DFT results

ωB97M-V//ωB97X-D3(BJ) run on breakup of the free negative ion Ga(O)H⁻ into GaO and H⁻ fragments (remark: not checked against measurements) finished: dissociation energy at 0 K = 2.91 eV
HISS run on O_i in amorphous In₂O₃, at a site where it rests at charge 0 as a peroxide ion, with O bonded to In at 2.16 Å, In at 2.22 Å, and O bonded to In at 2.11 Å, In at 2.33 Å, In at 2.53 Å, Fermi level at the conduction band minimum, against ½O2 (remark: a learned potential made the glass; not checked against measurements, and a related check on crystals missed; one site in one model) finished: formation energy (charge 0) = 0.67 eV, formation energy (charge -2) = -0.58 eV
ωB97M-V//ωB97X-D3(BJ) run on the gas-phase dissociation AlCl(SMe) → Al(SMe) + Cl (remark: not checked against measurements) finished: bond dissociation energy at 0 K = 3.20 eV
PBE0-D3(BJ)//ωB97X-D3(BJ) run on gas-phase dissociation GaMe2(OPh) → GaMe2 + OPh (remark: not checked against measurements) finished: bond dissociation energy at 0 K = 3.34 eV
r2SCAN+rVV10 run on (101̄4) CoCl₂, reaction Co* + 2 Cl* + 2 NH3(g) → Co vacancy + CoCl2(NH3)2(g) at a top Co atom (originally bonded to 5 Cl), 1.49 nm² cell (remark: not checked against measurements; another spin state is close in energy) finished: overall reaction energy per atom removed = 0.50 eV
HSE06 run on Si-doped polar orthorhombic (Pca2_1) ZrO₂ with Si on 6.25% of the cation sites and uncompensated vacancies on 1.56% of the O sites, stress-free, one quasi-random Zr30Si2O63 cell (remark: not checked against measurements) finished: mean static permittivity (at fixed strain) = 24.8, mean optical permittivity = 4.73, static permittivity along the long axis a (at fixed strain) = 19.6, static permittivity along b (at fixed strain) = 27.0, static permittivity along the polar axis c (at fixed strain) = 27.9
RPBE//rev-vdW-DF2 run on CHCCHCCH(ads) → CHCCH(ads) + CHC(ads) on PtSi(011) with Si termination, axes b < a < c (remark: not checked against measurements) finished: reaction energy (each species adsorbed separately) = 0.19 eV
LAK on r2SCAN geometries run on low-density amorphous InGaZnO₄ (4.75 g/cm³), Ga atom (neighbours O at 1.82, 1.85, 1.88 and 1.96 Å; nearest metal In at 2.94 Å; 2.52 Å from the defect) at interstitial H (charge +1; as a hydroxyl; nearest metals Zn at 2.4 Å, Ga at 2.5 Å, Ga at 2.6 Å, In at 2.8 Å and In at 3.0 Å) (remark: such values missed their lab check; a learned potential made the glass; includes a lasting rearrangement of the glass) finished: quadrupole coupling C_Q of ⁷¹Ga = 21.9 MHz, field-gradient asymmetry η = 0.57
ωB97M-V//PBE0-D3(BJ) run on the gas-phase reaction TaF4(OEt) → TaF4(OH) + C2H4 (remark: not checked against measurements) finished: activation enthalpy at 298 K (one step) = 217.1 kJ/mol, Gibbs energy of activation at 298 K and 1 bar (one step) = 218 kJ/mol, Gibbs energy of activation at 500 K and 1 bar (one step) = 218 kJ/mol, Gibbs energy of activation at 700 K and 1 bar (one step) = 217 kJ/mol
DD-PBE0 on HSE06 geometries run on α-quartz SiO₂ (P3₂21), P-on-Si substitution (P(Si)), charge 0, spin 1/2, about C2 symmetry, nucleus: Si with 4 O at 1.60 to 1.62 Å, 4.5 Å from the atom with the most spin, mean of 2 alike (remark: this charge is never the stable one) finished: net spin on the atom (in its Voronoi cell) = 0.000 electrons
PBEsol on HSE06 geometries run on AlN, N–H complex (Nᵢ–Hᵢ), charge +1, spin 1/2, about C1 symmetry, nucleus: N with 1 H at 1.03 Å, 1 N at 1.34 Å and 2 Al at 1.90 to 1.93 Å, part of the defect, 1.34 Å from the atom with the most spin finished: isotropic ¹⁴N hyperfine coupling a = 0.20 MHz, axial ¹⁴N hyperfine coupling b (A∥ = a + 2b) = 11.5 MHz, quadrupole coupling eQVzz/h of ¹⁴N = 3.16 MHz, net spin on the atom (in its Voronoi cell) = 0.179 electrons
rev-vdW-DF2 run on substitutional S at a site 2.3 Å below the Pd(111) surface, S relaxes off the site (remark: this method missed its lab check on pure metals) finished: substitution energy (S taken from gaseous H2S minus H2, Pd returned to solid Pd) = -0.24 eV, segregation energy (from the like site 4.5 Å deep, negative if this site is favored) = -0.18 eV
transition-state theory on r2SCAN+rVV10 run on hydroxylated monoclinic ZrO2(-111), with 4.5 bridging OH per nm², carrying the product of O-H* + MoO2Cl2 → O-MoO2Cl* + HCl, reaction MoO2Cl* + H2 → MoHOCl(OH)*, 1.33 nm² cell, gas at 10 Pa (remark: not checked against measurements; the precursor's own reaction is doubtful; the product can fall back, so it assumes a further step that takes 1 s; with estimated vibrations) finished: log10 of the net rate per site in s⁻¹, ignoring competing reactions (150 °C) = -17.7, log10 of the net rate per site in s⁻¹, ignoring competing reactions (250 °C) = -16.5, log10 of the net rate per site in s⁻¹, ignoring competing reactions (350 °C) = -15.7, log10 of the net rate per site in s⁻¹, ignoring competing reactions (450 °C) = -15.2
transition-state theory on CCSD(T)//PBE0-D3(BJ) with Lindemann falloff run on gas-phase reaction Al(CH3CH(CH2)CH3)Br2 → AlHBr2 + CH3C(CH2)CH3 (remark: the same calculation in ωB97M-V missed its lab check on main-group rates) finished: log10 of the rate constant in s⁻¹ (300 °C, in 100 Pa of N2) = 1.1
r2SCAN + Landauer transport run on the (31-43) twin boundary in hcp Ru (remark: this method missed its lab check) finished: specific resistance = 0.598 fΩ m², mean electron reflection probability = 49.0 %, Landauer conductance per area = 0.8194 ×10¹⁵ S/m²
r2SCAN run on amorphous In-Ga-Zn oxide (In:Ga:Zn = 1:3:2), Ga atom (bonded to 4 O; 3.80 Å from the defect) at interstitial H (charge -1; as a hydroxyl; nearest metals Ga at 2.4 Å, Zn at 2.6 Å, In at 2.9 Å, Zn at 3.0 Å and Zn at 3.0 Å) (remark: not checked against measurements; a learned potential made the glass; metals trap two of the electrons, and in HSE06 such forms are almost never as stable as charge +1; includes a lasting rearrangement of the glass; without the cell's charged background, about 0.2 eV higher per unit of positive charge; with the core hole its sign may differ) finished: initial-state Ga 1s binding-energy shift (relative to its element's mean in the defect-free film) = 0.36 eV, initial-state Ga 1s binding-energy shift (relative to the same atom without the defect) = 0.07 eV
r2SCAN+rVV10//rev-vdW-DF2 run on the reaction chd* → cyclo[CH2CHCHCHCHCH]* + H* on Mo(110), chd: 1,3-cyclohexadiene (remark: the same calculation in rev-vdW-DF2 missed its lab check) finished: activation barrier from the adsorbed reactant = 0.27 eV, energy of the transition state relative to the gas-phase reactant = -2.77 eV
ωB97M-V//ωB97X-D3(BJ) run on gas-phase dissociation Ni(CO)2(NMe3) → Ni(CO)2 + NMe3 (remark: not checked against measurements) finished: bond dissociation energy at 0 K = 0.98 eV
optB88-vdW//rev-vdW-DF2 run on adsorbed CHOH on Si-terminated tetragonal MoSi₂(112) (remark: the same calculation in rev-vdW-DF2 missed its lab check; the surface itself rearranges) finished: formation energy (against CH4(g), H2O(g) and H2(g)) = 1.34 eV
one-shot HSE06 on r2SCAN+rVV10 orbitals and geometries run on isolated slab with 5 metal-atom layers built from bulk P42/nmc Hf₀.₅Zr₀.₅O₂ in the (101) orientation, indexed on a 3.6 × 3.6 × 5.2 Å cell, Hf and Zr in alternate planes, 2×1 cell, bare (remark: not checked against measurements; the k-mesh can miss a band edge) finished: ionisation energy (mean of both faces) = 7.88 eV, electron affinity (mean of both faces) = 2.25 eV, computed band gap (counting any surface states) = 5.63 eV
rev-vdW-DF2 run on a 6-atom Cu cluster on Si(100)-(2×1), with one NH2 and one H on each dimer, and every NH2 on the same side of the row, unreacted with the surface (remark: the same calculation in r2SCAN+rVV10 missed its lab check; an atom lies within the surface; a larger cell may hold a lower, longer shape; rests on an intact structure that is metastable against reacting with the surface; the flat form isn't level) finished: energy of the heaped or upright form less the flat-lying form = -0.45 eV
rev-vdW-DF2 run on reaction Ni(acac)* + H* → Ni* + Hacac* on Ni/Si-terminated NiSi(111), Hacac: acetylacetone (enol), acac: acetylacetonate (remark: this method puts whole depositions too far uphill) finished: reaction energy (each species adsorbed separately) = 0.75 eV
PBEsol (partly with r2SCAN force constants) + T-matrix and Boltzmann transport run on GaAs, Ba-on-Ga substitution (Ba(Ga)), charge -1, Ba relaxed off the site, no free-carrier scattering, 1e20 defects/cm³ (remark: the same calculation in r2SCAN missed its lab check on dopants that give free carriers; the defect's scattering is probably a little low; from a small supercell, whose images affect the defect strongly; rough, as an atom is too loosely held to be harmonic) finished: lattice thermal conductivity at 300 K (free paths limited by boundaries to 20 nm) = 4.13 W/(m K), lattice thermal conductivity at 300 K (free paths limited by boundaries to 100 nm) = 6.78 W/(m K), lattice thermal conductivity at 300 K (free paths limited by boundaries to 1000 nm) = 9.07 W/(m K)
HSE06 + Boltzmann transport with a constant mean free path run on 1T-NiTe₂, r2SCAN structure (remark: the same calculation in r2SCAN missed its lab check; without dispersion, so weakly bound layers or chains may lie too far apart; a component's sign depends on the scattering that is assumed) finished: ordinary weak-field Hall coefficient at 295 K (negative if electron-like) (field along a) = -3.86 ×10⁻¹⁰ m³/C, ordinary weak-field Hall coefficient at 295 K (negative if electron-like) (field along c) = -4.07 ×10⁻¹⁰ m³/C, ordinary weak-field Hall coefficient at 295 K (negative if electron-like) (averaged over directions) = -3.93 ×10⁻¹⁰ m³/C